Q: What does r²SCAN + transition-state theory with r²SCAN vibrations give for a missing-atom defect in the (321) surface of a bcc Mo crystal (ideal cut) (remark: this method missed its lab check on pure metals' adatoms; a lower path may exist)?
A: The log₁₀(D⊥ / cm² s⁻¹) of the defect at 300 °C, perpendicular to [1̄11] is -24.0, the log10 δD_s (cm³/s) at 100 °C, ⊥ [1̄11] is -52.2, the log10 δD_s (cm³/s) at 300 °C, ⊥ [1̄11] is -36.8 and the log10 δD_s (cm³/s) at 400 °C, ⊥ [1̄11] is -32.5.

Task: estimate the PBEsol + transition-state theory with r²SCAN vibrations result for silicon-on-calcium-site plus calcium monovacancy pair in CaSi (calcium silicide) (Cmcm, orthorhombic) (remark: the same calculation in r2SCAN missed its lab check on diffusion in compounds; a lower path may exist).
Answer: lg D of the migrating defect in the [100] direction (a axis), D in cm² s⁻¹, 300 °C -10.4

Task: estimate the PBEsol + transition-state theory with r²SCAN vibrations result for interstitial silicon (Siᵢ) in RuSi (ruthenium silicide) (Pm3̄m, cubic) (remark: the same calculation in r2SCAN missed its lab check on diffusion in compounds; a lower path may exist).
Answer: log10 Dd (Dd in cm²/s, diffusivity of the defect itself, T = 300 °C) -3.6

Task: estimate the r²SCAN + transition-state theory with r²SCAN vibrations result for titanium-on-aluminum-site plus aluminum monovacancy pair in Al-Ti compound Al₂Ti (Cmmm, orthorhombic) (with the a axis shorter than b) (remark: this method missed its lab check on diffusion in compounds; uses lower magnetic states in which it wasn't relaxed).
Answer: log10 Dd ∥ b (defect diffusivity in cm²/s, T = 300 °C) -19.0

Task: estimate the RPBE + transition-state theory with r²SCAN vibrations result for Y on Al's site paired with one Al vacancy in Al2Y (Fd-3m) (remark: the same calculation in r2SCAN missed its lab check on diffusion in compounds).
Answer: log10 Dd (Dd in cm²/s, diffusivity of the defect itself, T = 300 °C) -14.1

Task: estimate the r²SCAN + transition-state theory with r²SCAN vibrations result for Rh_ad on Al-terminated RhAl(111) (CsCl prototype) (ideal cut, lowest-energy termination) (remark: this method missed its lab check on pure metals' adatoms; this ideal face wouldn't be stable in equilibrium).
Answer: base-10 logarithm of the defect diffusion coefficient (cm²/s) at 300 °C -20.6, log10 [δ_sD_s (cm³/s)], 100 °C, stoichiometric compound -42.0, log10 [δ_sD_s (cm³/s)], 300 °C, stoichiometric compound -30.6 and log10 [δ_sD_s (cm³/s)], 400 °C, stoichiometric compound -27.5

Q: What does r²SCAN + transition-state theory with r²SCAN vibrations give for the Y vacancy on Al-terminated D019 Al3Y(10-11) (ideal cut, lowest-energy termination) (remark: this method missed its lab check on pure metals' adatoms; its lowest form is Al vacancy plus Al on Y's site; a lower path may exist; may not be converged with the cell's size; this ideal face wouldn't be stable in equilibrium; an unusually large prefactor, for which the harmonic approximation is untested)?
A: The log10 of the defect diffusivity along [010] in cm²/s at 300 °C is -25.4, the log10 [δ_sD_s (cm³/s)] along [010], 100 °C, stoichiometric compound is -52.3, the log10 [δ_sD_s (cm³/s)] along [010], 300 °C, stoichiometric compound is -36.3 and the log10 [δ_sD_s (cm³/s)] along [010], 400 °C, stoichiometric compound is -31.9.

Task: estimate the RPBE + transition-state theory with r²SCAN vibrations result for a vacancy on the Ni sublattice at the Si-terminated (011) surface of MnP-type NiSi (ideal cut, lowest-energy termination) (remark: the same calculation in r2SCAN missed its lab check on pure metals' adatoms; a lower path may exist; may not be converged with the cell's size).
Answer: log₁₀(D⊥ / cm² s⁻¹) of the defect at 300 °C, perpendicular to [100] -10.9, common logarithm of the surface mass-transport product δD (cm³/s) across [100] in stoichiometric material at 100 °C -32.2, common logarithm of the surface mass-transport product δD (cm³/s) across [100] in stoichiometric material at 300 °C -24.1 and common logarithm of the surface mass-transport product δD (cm³/s) across [100] in stoichiometric material at 400 °C -21.8

Task: estimate the PBEsol + transition-state theory with r²SCAN vibrations result for Ti vacancy in Al3Ti (I4/mmm) (D022 structure) (remark: the same calculation in r2SCAN missed its lab check on diffusion in compounds).
Answer: log10 of the defect diffusivity in the basal plane in cm²/s at 300 °C -24.7

Q: What does r²SCAN + transition-state theory with r²SCAN vibrations give for the Ni adatom on Ni-terminated δ-Ni2Si(100) (ideal cut, lowest-energy termination) (remark: this method missed its lab check on pure metals' adatoms; a lower path may exist)?
A: The log₁₀(D⊥ / cm² s⁻¹) of the defect at 300 °C, perpendicular to [010] is -14.0, the common logarithm of the surface mass-transport product δD (cm³/s) across [010] in stoichiometric material at 100 °C is -33.9, the common logarithm of the surface mass-transport product δD (cm³/s) across [010] in stoichiometric material at 300 °C is -25.2 and the common logarithm of the surface mass-transport product δD (cm³/s) across [010] in stoichiometric material at 400 °C is -22.9.

Q: What does RPBE + transition-state theory with r²SCAN vibrations give for the Si vacancy on Si/Ta-terminated CuAl2-type Ta2Si(110) (ideal cut, lowest-energy termination) (remark: the same calculation in r2SCAN missed its lab check on pure metals' adatoms; its lowest form is Ta vacancy plus Ta on Si's site; this ideal face wouldn't be stable in equilibrium)?
A: The log10 of the defect diffusivity along [001] in cm²/s at 300 °C is -9.4, the log10 [δ_sD_s (cm³/s)] along [001], 100 °C, stoichiometric compound is -38.5, the log10 [δ_sD_s (cm³/s)] along [001], 300 °C, stoichiometric compound is -28.5 and the log10 [δ_sD_s (cm³/s)] along [001], 400 °C, stoichiometric compound is -25.7.

Task: estimate the PBEsol + transition-state theory with r²SCAN vibrations result for a hafnium vacancy (VHf) in Hf-Al compound HfAl (Cmcm, orthorhombic) (remark: the same calculation in r2SCAN missed its lab check on diffusion in compounds).
Answer: log₁₀ of the defect's own diffusivity parallel to c (cm²/s, not multiplied by defect concentration) at 300 °C -17.3

Q: What does r²SCAN + transition-state theory with r²SCAN vibrations give for the palladium vacancy on the palladium-terminated (101̄1) face of Pd₂Si in the Fe₂P structure (ideal cut, lowest-energy termination) (remark: this method missed its lab check on pure metals' adatoms; the vibrations may not be converged with the k-points; a lower path may exist; the crystal distorts easily, so it may depend on the cell; may be far off, as the crystal is nearly unstable; the path runs obliquely to this direction)?
A: The log10 of the defect diffusivity along [010] in cm²/s at 300 °C is -16.3, the log10 [δ_sD_s (cm³/s)] along [010], 100 °C, stoichiometric compound is -37.6, the log10 [δ_sD_s (cm³/s)] along [010], 300 °C, stoichiometric compound is -27.8 and the log10 [δ_sD_s (cm³/s)] along [010], 400 °C, stoichiometric compound is -25.1.

Task: estimate the PBEsol + transition-state theory with r²SCAN vibrations result for aluminum-on-rhenium-site plus rhenium monovacancy pair in Re-Al compound Re₂Al (I4/mmm, tetragonal) (remark: the same calculation in r2SCAN missed its lab check on diffusion in compounds).
Answer: log10 of the defect diffusivity in the basal plane in cm²/s at 300 °C -22.9

Task: estimate the PBEsol + transition-state theory with r²SCAN vibrations result for the Au vacancy on Al-terminated fluorite AuAl2(111) (ideal cut, lowest-energy termination) (remark: the same calculation in r2SCAN missed its lab check on pure metals' adatoms; its lowest form is Al vacancy plus Al on Au's site; a lower path may exist; this ideal face wouldn't be stable in equilibrium).
Answer: base-10 logarithm of the defect diffusion coefficient (cm²/s) at 300 °C -12.1, log10 [δ_sD_s (cm³/s)], 100 °C, stoichiometric compound -39.2, log10 [δ_sD_s (cm³/s)], 300 °C, stoichiometric compound -27.9 and log10 [δ_sD_s (cm³/s)], 400 °C, stoichiometric compound -24.7

Task: estimate the RPBE + transition-state theory with r²SCAN vibrations result for aluminum-on-lanthanum-site plus lanthanum monovacancy pair in Al-La compound Al₂La (Fd3̄m, cubic) (remark: the same calculation in r2SCAN missed its lab check on diffusion in compounds).
Answer: log10 Dd (Dd in cm²/s, diffusivity of the defect itself, T = 300 °C) -13.9

Task: estimate the RPBE + transition-state theory with r²SCAN vibrations result for Mo on Al's site paired with one Al vacancy in Mo3Al (Pm-3n) (remark: the same calculation in r2SCAN missed its lab check on diffusion in compounds).
Answer: log10 Dd (Dd in cm²/s, diffusivity of the defect itself, T = 300 °C) -30.6

Task: estimate the RPBE + transition-state theory with r²SCAN vibrations result for a silicon vacancy (VSi) in NbSi₂ (niobium silicide) (P6₂22, hexagonal) (remark: the same calculation in r2SCAN missed its lab check on diffusion in compounds).
Answer: log₁₀ of the defect's own diffusivity parallel to c (cm²/s, not multiplied by defect concentration) at 300 °C -8.8

Q: What does r²SCAN + transition-state theory with r²SCAN vibrations give for silicon-on-osmium-site plus osmium monovacancy pair in OsSi (osmium silicide) (Pm3̄m, cubic) (remark: this method missed its lab check on diffusion in compounds; its lowest form is 2 × Os vacancy plus Si interstitial; uses lower magnetic states in which it wasn't relaxed)?
A: The log10 Dd (Dd in cm²/s, diffusivity of the defect itself, T = 300 °C) is -28.7.

Task: estimate the r²SCAN + transition-state theory with r²SCAN vibrations result for the aluminum vacancy on a D022-structured Al₃Nb surface with (110) orientation and an outermost Al layer (ideal cut, lowest-energy termination) (remark: this method missed its lab check on pure metals' adatoms).
Answer: log₁₀(D⊥ / cm² s⁻¹) of the defect at 300 °C, perpendicular to [1̄10] -12.0, common logarithm of the surface mass-transport product δD (cm³/s) across [1̄10] in stoichiometric material at 100 °C -44.0, common logarithm of the surface mass-transport product δD (cm³/s) across [1̄10] in stoichiometric material at 300 °C -31.8 and common logarithm of the surface mass-transport product δD (cm³/s) across [1̄10] in stoichiometric material at 400 °C -28.4

Q: What does r²SCAN + transition-state theory with r²SCAN vibrations give for the Al adatom on Al-terminated D023 Al3Zr(112) (ideal cut, lowest-energy termination) (remark: this method missed its lab check on pure metals' adatoms; may include the magnetism of the slab's underside)?
A: The log₁₀(D⊥ / cm² s⁻¹) of the defect at 300 °C, perpendicular to [1̄10] is -11.7, the common logarithm of the surface mass-transport product δD (cm³/s) across [1̄10] in stoichiometric material at 100 °C is -32.1, the common logarithm of the surface mass-transport product δD (cm³/s) across [1̄10] in stoichiometric material at 300 °C is -23.9 and the common logarithm of the surface mass-transport product δD (cm³/s) across [1̄10] in stoichiometric material at 400 °C is -21.7.

Q: What does RPBE + transition-state theory with r²SCAN vibrations give for the Au adatom on the mixed Al–Au termination of P21/m AuAl(101̄) (ideal cut, lowest-energy termination, cell with β = 92°) (remark: the same calculation in r2SCAN missed its lab check on pure metals' adatoms; may depend on the cell's size; this ideal face wouldn't be stable in equilibrium)?
A: The log10 of the defect diffusivity along [010] in cm²/s at 300 °C is -4.1.

Task: estimate the PBEsol + transition-state theory with r²SCAN vibrations result for Al vacancy in Os2Al3 (I4/mmm) (remark: the same calculation in r2SCAN missed its lab check on diffusion in compounds; uses lower magnetic states in which it wasn't relaxed).
Answer: log₁₀ of the defect's own diffusivity parallel to c (cm²/s, not multiplied by defect concentration) at 300 °C -20.1

Q: What does RPBE + transition-state theory with r²SCAN vibrations give for the Al adatom on Al-terminated θ-CuAl2(110) (top atoms shifted to the lowest form found in the cut's own cell) (remark: the same calculation in r2SCAN missed its lab check on pure metals' adatoms)?
A: The log₁₀(D⊥ / cm² s⁻¹) of the defect at 300 °C, perpendicular to [11̄1] is -4.9, the common logarithm of the surface mass-transport product δD (cm³/s) across [11̄1] in stoichiometric material at 100 °C is -18.2, the common logarithm of the surface mass-transport product δD (cm³/s) across [11̄1] in stoichiometric material at 300 °C is -15.3 and the common logarithm of the surface mass-transport product δD (cm³/s) across [11̄1] in stoichiometric material at 400 °C is -14.5.